| formula | system | method | remark | result |
|---|---|---|---|---|
| Ga vacancy with added H near the interface of amorphous SiO2 on amorphous InGaZnO4 (model 2) | z = 2.4 Å into amorphous InGaZnO4, with z = 0 at interface 1 | TASK | one site in one model; a metastable level in HSE06; the defect moves or rebonds away from this site; includes a wider rearrangement of the stack; its depth differs with its charge; the same calculation in HSE06 missed its lab check | (0/-1) charge transition level above the VBM of amorphous InGaZnO4 1.20 eV |
| O vacancy with added S near the amorphous Al2O3/amorphous InGaZnO4 interface | z = 2.4 Å into amorphous InGaZnO4, with z = 0 at interface 1 | HISS | one site in one model; a metastable level in HSE06; the glass itself may hold the carrier; includes a wider rearrangement of the stack; the same calculation in HSE06 missed its lab check | (+3/+2) charge transition level above the VBM of amorphous InGaZnO4 0.95 eV; (+2/+1) charge transition level above the VBM of amorphous InGaZnO4 3.28 eV |